Simulation summary

Crystal & Space group & Method & Remark & Formation enthalpy [eV per atom] & lab value \\
\hline
hexagonal Zn$_3$RhCa$_2$ & P6$_3$/mmc & r²SCAN & - & -0.44 & - \\
tetragonal Ti$_8$Si & I4/mmm & N12 & doubtful: it includes the strain energy of another functional's geometry & -0.25 & - \\
cubic Al$_{16}$Pt$_7$Ti$_6$ & Fm$\bar{3}$m & MS-PBEl & - & -0.89 & - \\
rhombohedral ZrHf$_3$CN$_2$ & R3m & PBEsol & - & -1.36 & - \\
trigonal NiPtPdTe$_6$ & P312 & vdW-DF-cx & doubtful: it includes the strain energy of another functional's geometry & -0.31 & - \\
trigonal SrLi$_2$Se$_2$ & P$\bar{3}$m1 & TPSS & doubtful: it includes the strain energy of another functional's geometry & -1.68 & - \\
In2Te5 & C2/m & LDA & doubtful: it includes the strain energy of another functional's geometry & -0.16 & In2Te5 (phase not stated): formation enthalpy -191.7 kJ/mol \\
orthorhombic Hf$_2$BN & Cmcm & PBEsol & - & -1.35 & - \\
orthorhombic PtNi$_4$Co$_2$Mn & Fmm2 & PBEsol & - & -0.04 & - \\
monoclinic BiCuSrS$_3$ & P2$_1$/m & PBEsol & - & -0.96 & - \\
monoclinic ordered Hf$_{1.5}$Zr$_{0.5}$TaWSi$_2$ & Pm & r²SCAN & - & -0.74 & - \\
Rb2O4ICl & C2/m & HSE06 & doubtful: two programs disagree under PBEsol & -0.75 & - \\
rhombohedral Sc$_2$O$_3$ & R$\bar{3}$c & MACE-MPA-0 (machine-learned potential) & - & -3.67 & Sc2O3 (Ia-3): formation enthalpy -1918.8 kJ/mol (298 K) \\
orthorhombic ordered Mg$_{0.5}$Hg$_{0.5}$Te & Pmn2$_1$ & r²SCAN & - & -0.62 & - \\
InAl4As3Sb2 & Imm2 & MS-B86bl & doubtful: it includes the strain energy of another functional's geometry & -0.31 & - \\
trigonal Ru$_2$CaO$_6$ & P$\bar{3}$1m & MACE-MPA-0 (machine-learned potential) & - & -1.57 & - \\
orthorhombic IrV$_2$WO$_8$ & Imm2 & vdW-DF-C09 & doubtful: it includes the strain energy of another functional's geometry & -2.18 & - \\
orthorhombic Cu$_2$GeSTe$_2$ & Imm2 & PET-MAD-S 1.6 (machine-learned potential) & - & -0.18 & - \\
MnPdGa2 & P4/mmm & r²SCAN & doubtful: it includes the strain energy of another functional's geometry & -0.36 & - \\
monoclinic SnPb$_4$S$_4$Se & Cm & PET-OMat-S (machine-learned potential) & - & -0.52 & - \\
monoclinic InLaCa$_2$Se$_3$S & Pm & r²SCAN & - & -1.90 & - \\
orthorhombic AgCuLa$_2$Ba$_2$O$_8$ & Amm2 & SevenNet-l3i5 (machine-learned potential) & - & -2.07 & - \\
trigonal AlGa$_2$NP$_2$ & P3m1 & PET-OMAD-S (machine-learned potential) & - & -0.34 & - \\
tetragonal Ir$_4$FeRu$_4$ & I4/mmm & r²SCAN & doubtful & 0.00 & - \\